Simulation summary

When a (110) slab of tetragonal SrPdGe3 (strontium palladium germanide) (space group I4mm) is calculated with r2SCAN, the E_vac − EF is 3.88 eV. When a (10-14) slab of hexagonal LaNi3Ge2 (lanthanum nickel germanide) (space group P6_3/mmc) (non-spin-polarized) is calculated with r2SCAN, the E_vac − EF is 3.83 eV. We ran r2SCAN on a (30-31) slab of D019 MoRh3 (space group P6_3/mmc) and found that its E_vac − EF is 4.87 eV. When the (114) surface of TbNi2B2C (space group I4/mmm) (no spin) is calculated with r2SCAN, the E_vac − EF is 4.03 eV. When a (001) slab of orthorhombic Nb6Si5 (niobium silicide) (space group Ibam) is calculated with r2SCAN, the E_vac − EF is 3.56 eV. We ran r2SCAN on a (011) slab of orthorhombic SrGaP (strontium gallium phosphide) (space group Pnma) and found that its E_vac − EF is 2.24 eV. We ran r2SCAN on a (101) slab of orthorhombic Y2ReC2 (yttrium rhenium carbide) (space group Pnma) and found that its E_vac − EF is 3.31 eV. When the (10-12) surface of HfZr3 (space group P63/mmc) is calculated with r2SCAN, the E_vac − EF is 3.51 eV.